Calculated properties

formula & space group & case & theory & remark & result \\
\hline
Se$_{2}$PtS$_{6}$ & C2/m & - & PET-MAD-S 1.6+D3(BJ) (machine-learned potential) & - & highest zone-centre vibration of the computed cell 353.6 cm⁻¹ \\
In$_{2}$Te$_{5}$(II) & C2/c & ultrathin sheet, 1L & HSE12 & - & calculated band gap 1.96 eV \\
Ga$_{8}$Te$_{3}$Se$_{4}$S & P1 & Te-site As (As$_{Te}$) (site 1 of 3), sublattice concentration 1/6 & DFT-LDA & doubtful: it includes the strain energy of another functional's geometry & substitution energy 0.65 eV \\
CrAl & Fd-3m & - & HSE & - & calculated widest gap near the Fermi level 0.229 eV; calculated gap between filled and empty levels 0.229 eV; largest spin moment on one atom 3.345 μB \\